Computed values

- InGaAlP3 (space group Cmc21), (110) surface, 11.6 Å film: PBEsol+D3(BJ) VBM depth below vacuum 5.38 eV